Simulation summary

When bis(ethylbenzene)molybdenum adsorbed on a full inhibitor layer of pyridine (bound by pyridine → C5H4N* + ½ H2; 4.6 per nm²) on bare Mo(110) (1.54 nm² cell) is calculated with transition-state theory on r2SCAN+rVV10 (remark: not checked against measurements; a structure isn't fully relaxed; with estimated vibrations), the activation energy for molecular desorption from the Arrhenius equation at 250 °C is 0.69 eV, the log10 of the pre-exponential factor for molecular desorption in s⁻¹ at 250 °C is 18.4, the log10 of the first-order rate constant for molecular desorption in s⁻¹ at 150 °C is 10.2, the log10 of the first-order rate constant for molecular desorption in s⁻¹ at 250 °C is 11.8 and the log10 of the first-order rate constant for molecular desorption in s⁻¹ at 350 °C is 12.9. When the reaction thiophene → C4H4S* (with its ring open) on clean copper (111) surface (0.88 nm² cell) is calculated with r2SCAN+rVV10, the dTS(C–S) of the bond cleaved in the reaction is 2.22 Å and the lower limit on the imaginary-mode wavenumber at the TS is 327 cm^-1. When Mo(NH)I3 adsorbed on Mo/N-terminated β-Mo2N(001) is calculated with rev-vdW-DF2 (remark: the program warned about an electronic state; some starts fell apart, so it may be short-lived), the shortest Mo(adsorbate)–Mo(surface) bond length is 2.85 Å, the nearest-neighbour I_ads–Mo_surf distance is 2.80 Å, the nearest-neighbour N_ads–Mo_surf distance is 2.00 Å, the d_max(Mo-I) within the adsorbate is 2.92 Å, the Mo–N bond length in the adsorbate is 1.87 Å and the N–H bond length in the adsorbate is 1.03 Å. We ran DFT-r2SCAN on polar orthorhombic (Pca21) ZrO2 with Ge on 6.25% of the cation sites ((001) film at -1% biaxial strain, one quasi-random Zr30Ge2O64 cell) (remark: not checked against measurements) and found that its average low-frequency dielectric constant at constant strain is 26.6, its static relative permittivity εr along the film normal at constant strain is 31.4, its average high-frequency dielectric constant ε∞ is 4.98, its static relative permittivity εr along the long axis a at constant strain is 20.3, its ε22^S (static) is 28.1 and its static dielectric tensor component ε33 at fixed strain, with 3 along the polar axis c is 31.4. We ran rev-vdW-DF2//r2SCAN+rVV10 on the reaction O-H* + HfCp(OMe)3 → O-Hf(OMe)3* + CpH (HfCp(OMe)3 = (cyclopentadienyl)trimethoxohafnium) on wurtzite CoO(0001) with 5.7 bridging OH per nm² (a model of cobalt's native oxide) (1.40 nm² cell) (remark: r2SCAN+rVV10 missed its lab check on barriers; other bonds change too; this method nearly closes the oxide's gap) and found that its apparent activation energy relative to the separated reactants is -1.13 eV. We ran HSE06 (relaxed in HSE06) on one added water molecule (whole or as two hydroxyls) in amorphous In-Ga-Zn oxide (In:Ga:Zn = 1:4:1) (at a site beside a void where it rests at charge 0 as two hydroxyls, with O bonded to Ga at 1.97 Å, In at 2.19 Å, and O bonded to Ga at 1.97 Å, Ga at 2.04 Å, Zn at 2.44 Å, Fermi level at the conduction band minimum, against water vapour) (remark: a learned potential made the glass; not checked against measurements, and a related check on crystals missed; without dispersion; one site in one model; includes a lasting rearrangement of the glass) and found that its charged-state formation energy (q = 0) is -0.53 eV. We ran DFT-r2SCAN on an O atom (bonded to 2 In and 2 Zn at 1.95 to 2.23 Å) in amorphous oxide with a metal composition of In:Ga:Zn = 2:1:2 (defect-free, quenched sample 3) (remark: such values missed their lab check; a learned potential made the glass) and found that its ¹⁷O C_Q is 1.95 MHz and its electric field gradient asymmetry parameter is 0.79. We ran RPBE//r2SCAN+rVV10 on the ligand transfer F* + SiHCl(CH3)2 → Cl* + SiHF(CH3)2, which hands Cl to a top Zr atom (originally bonded to 6 F) on β-ZrF4 (100) facet (1.54 nm² cell) (remark: r2SCAN+rVV10 missed its lab check on barriers) and found that its activation barrier relative to the adsorbed state is 0.79 eV, its ETS relative to the separated reactants is 1.10 eV, its reverse barrier from the adsorbed products is 0.71 eV and its largest cumulative energy rise from any state to a later one on the reaction and desorption pathway is 1.10 eV. We ran RPBE ΔSCF on r2SCAN+rVV10 geometries on a surface Ru atom (bonded to H, 6 Al and 4 Ru; level with the adsorbate-free surface's top heavy atom; one of 2 alike) beside reacted GeH4 (split into GeH2 (on Ru) and 2 × H (on Ru)) on bare RuAl(110) surface (coverage 1.00 per nm²) (remark: its lab check passed, but had no case like this; its calibration, in a metal, may not carry over; other products may be lower) and found that its Ru 3d5/2 binding energy (referenced to the Fermi level, calibrated to one measured line) is 278.68 eV. When the reaction B-O + H2 → B-H + H-O of one molecule with one B-O bond in borophosphosilicate glass (Si28B6P4O75, B:P:Si = 3:2:14) (at one 1.35 Å bond picked as typical, with the attacked B bonded to 3 O, and the leaving O to 1 B and 1 Si at an angle of 149° to the bond, with the molecule beside it, before it reacts) is calculated with r2SCAN+rVV10 (remark: the glass is a bond-switching model), the distance of the departing oxygen atom from the attacked boron atom is 1.35 Å, the internuclear distance r between the target boron and the molecule's hydrogen atom that attacks it is 3.02 Å, the attacking hydrogen–transferred hydrogen separation is 0.75 Å and the distance between the leaving O and the transferred H is 2.90 Å. When the gas-phase reaction AlCl2(OiPr) → AlCl2(OH) + propene is calculated with PBE0-D3(BJ), the imaginary frequency of the transition state (absolute value) is 1578 cm^-1, the internuclear distance of the partially broken C-H bond in the activated complex is 1.282 Å, the internuclear distance of the partially broken O-C bond in the activated complex is 2.078 Å and the dTS(O-H), forming bond is 1.379 Å. We ran binary-encounter-Bethe (BEB) theory on Hartree-Fock orbitals with an ωB97M-V threshold on gaseous Ir(OH) (name: hydroxoiridium) (remark: not checked against measurements; its ionization threshold is unsure; Hartree-Fock's electronic state may differ from DFT's) and found that its total EI cross section (70 eV) is 8.13 Å², its total EI cross section (100 eV) is 8.01 Å², its total EI cross section (200 eV) is 6.56 Å², its total EI cross section (500 eV) is 3.98 Å² and its total EI cross section (1000 eV) is 2.45 Å². We ran r2SCAN-D4//ωB97X-D3(BJ) on gaseous IrO2⁺ (singlet, cation of: iridium dioxide) and found that its singlet-to-triplet electronic energy change is 0.07 eV. When the gas-phase reaction W2O2F8 → 2 WOF4 is calculated with ωB97M-V//PBE0-D3(BJ) (remark: not checked against measurements), the 298 K dissociation enthalpy is 62.0 kJ mol⁻¹. We ran DD-r2SCAN on Mo on a lattice site (Mo(Ge)) in Ge (net spin 2 μB at charge 0 and 1 μB at charge -1) (remark: the spin is unsure; one charge would lose its carrier to a band; such barriers missed their lab check, and real ones can be far lower) and found that its classical activation energy for electron capture at charge 0, from the CC diagram is 0.02 eV, its Marcus barrier for electron capture in charge state 0 is 0.02 eV, its classical hole-capture energy barrier from the crossing of the configuration-coordinate curves, initial charge -1 is 1.97 eV and its Eb (Marcus), hole capture, q = -1 is 1.56 eV. When gaseous Me2NNH2⁺ (doublet, cation of: 1,1-dimethylhydrazine) is calculated with ωB97X-D3(BJ), the shortest C–H bond length is 1.088 Å, the maximum bond length d_max(C–H) is 1.094 Å, the length of the C–N bond is 1.458 Å, the d(N–N) is 1.319 Å and the length of the N–H bond is 1.012 Å. When Co-substituted polar orthorhombic ZrO2 with Co on 9.38% of cation sites and 4.69% of the O sites vacant to compensate it (stress-free, one quasi-random Zr29Co3O61 cell) is calculated with r2SCAN+rVV10, the average volume per cation is 33.76 Å³, the ⟨δ_polar⟩ of the anions from fluorite sites is 0.246 Å and the net spin magnetic moment of the simulation cell, parallel initial spins is 9 Bohr magnetons. We ran DFT-r2SCAN on a Ce atom occupying a Si lattice site (Ce(Si)) in β-Si3N4 and found that its Bader charge of the Ce atom in charge state +1 is 2.13 e, its Bader charge of the Ce atom in charge state 0 is 2.12 e, its Bader charge of the Ce atom in charge state -1 is 1.87 e and its Bader charge of the Ce atom in charge state -2 is 1.59 e. When the etch step (*Si)2SiCl2 + HCl(g) → (*Si)SiCl3 + *SiH (HCl breaking the Si-Si back bond; once the site has reacted with 1 HCl) on dimer-reconstructed Si(100)-(2×1) surface with each dimer atom capped by one H (1.18 nm² cell) is calculated with ωB97M-V//r2SCAN+rVV10 (remark: not checked against measurements; other bonds change too), the ΔE from the separated reactants to the product is 0.97 eV. We ran RPBE-D3//r2SCAN+rVV10 on HNEt2 adsorbed on Si0.5Ge0.5(100)-(2×1), with one H on each dimer atom (coverage 0.82 per nm², intact) (remark: not checked against measurements; one random arrangement of the alloy) and found that its adsorption energy E_ads (negative = exothermic) is -0.36 eV. When atomic C overlayer on the Si-Ti co-terminated (0001) face of Ti5Si3 (1.44 nm² cell) is calculated with rev-vdW-DF2 (remark: not checked against measurements; the surface itself rearranges), the mean formation energy per adsorbate at 4.9 per nm², against CH4(g) and H2(g) is 0.23 eV, the mean formation energy per adsorbate at 6.3 per nm², against CH4(g) and H2(g) is 0.54 eV, the mean formation energy per adsorbate at 10.4 per nm², against CH4(g) and H2(g) is 1.08 eV and the mean formation energy per adsorbate at 14.6 per nm², against CH4(g) and H2(g) is 1.35 eV. When the aqueous cleavage of the Ge-Ge bond of GeH3-GeH3 (a cluster model of germanium) by F⁻ (3 further explicit waters, etchant at 1 mol/L, direct path with no adduct) is calculated with PBE0-D3(BJ)/SMD//B3LYP-D4 (remark: this method missed its lab check; ωB97M-V's barriers for Ge and SiGe are far above those from measured etch rates), the ΔG‡(25 °C, largest rise from reactants or any earlier minimum) is 152.5 kJ mol⁻¹ and the log10 of the Eyring rate constant per bond (s⁻¹) at 25 °C and 1 M etchant is -13.9. We ran r2SCAN+rVV10 on Ta(NtBu)(NEt2)3 adsorbed on amorphous InGaZnO4 with 6.9 OH per nm² (coverage 0.43 per nm², intact) (remark: not checked against measurements; one small patch, and a learned potential made the glass; the surface is metastable, as it has a lower form; a bond of the surface opens) and found that its adsorption energy E_ads (negative = exothermic) is -1.70 eV. We ran HISS on the oxygen vacancy near the interface between Al2O3 and As-terminated GaAs(001) (1.8 Å into the amorphous Al2O3 from interface 1, the upper As-terminated (001) face of GaAs against Al2O3, total charge +1, reaction: H in the O vacancy → the vacancy + H on a nearby anion) (remark: one path at one site in one model; not checked against measurements) and found that its Ea,fwd is 2.29 eV, its back-reaction barrier, Eb,rev is 1.07 eV and its reaction energy ΔEr (EFS − EIS) is 1.21 eV. We ran binary-encounter-Bethe (BEB) theory on Hartree-Fock orbitals with an ωB97M-V threshold on gaseous LaS (name: lanthanum monosulfide) (remark: not checked against measurements; Hartree-Fock's electronic state may differ from DFT's) and found that its Maxwellian-averaged ionization rate coefficient at an electron temperature of 2 eV is 4.1e-15 m³/s, its Maxwellian-averaged ionization rate coefficient at an electron temperature of 3 eV is 1.6e-14 m³/s, its Maxwellian-averaged ionization rate coefficient at an electron temperature of 5 eV is 5.3e-14 m³/s and its Maxwellian-averaged ionization rate coefficient at an electron temperature of 10 eV is 1.6e-13 m³/s. When Ga-doped rocksalt Al0.67Sc0.33N with 33.3% of the cation sites substituted (stress-free, one quasi-random Sc16Al16Ga16N48 cell) is calculated with HSE06 on r2SCAN+rVV10 geometries (remark: the same calculation in r2SCAN+rVV10 missed its lab check), the ΔE vs. wurtzite (B4) is 272.1 meV per formula unit. When MnCp2 adsorbed on α-cristobalite SiO2(101) with 4.9 single silanols per nm² (coverage 0.61 per nm², intact) is calculated with HSE06-D3//r2SCAN+rVV10 (remark: the same calculation in r2SCAN+rVV10 missed its lab check), the adsorption energy E_ads (negative = exothermic) is -0.98 eV. When the etch reaction SnF4(s) + 4 Hacac(g) → Sn(acac)4(g) + 4 HF(g) of bulk crystalline SnF4 in I4/mmm is calculated with r2SCAN+rVV10, the energy of the overall reaction per atom removed is 2.36 eV. When a freestanding [100]-oriented nanowire, 0.55 nm in diameter, of PtAl in P2_13 (8 atoms per repeat, as Al4Pt4, 300 K, current along the wire) is calculated with DFT-r2SCAN (remark: not checked against measurements; partly reconstructed from the ideal cut), the ballistic conductance is 4.97 G₀, the Sharvin conductance per unit area is 1.62 ×10¹⁵ S/m², the specific ballistic conductance (G/A) divided by its bulk value is 8.01 and the σ/σ_bulk in the constant relaxation time approximation with τ = τ_bulk is 14.2. We ran DFT (LDA) on Sc-doped antipolar orthorhombic Pbca HfO2 with 6.25% Sc on the cation sites and 1.56% charge-compensating O vacancies on the O sites (stress-free, one quasi-random Hf30Sc2O63 cell) (remark: not checked against measurements) and found that its shortest pseudocubic lattice parameter is 4.949 Å, its intermediate pseudocubic lattice constant is 5.013 Å and its longest edge of the pseudocubic cell is 5.170 Å. We ran binary-encounter-Bethe (BEB) theory on Hartree-Fock orbitals with an ωB97M-V threshold on gaseous InMe(OH) (name: hydroxo(methyl)indium) (remark: not checked against measurements) and found that its peak total electron-impact ionisation cross-section is 8.96 Å² and its E(σ_max) for electron-impact ionization is 80 eV. We ran r2SCAN+rVV10 on a single Mo adatom on free-standing graphene containing a reconstructed V2(555-777) divacancy (where it lands) and found that its Mo Bader charge is 0.97 e, its Hirshfeld magnetic moment of Mo is 2.31 Bohr magnetons, its total spin moment M_tot is 2 Bohr magnetons and its minimum Mo–C separation is 2.00 Å.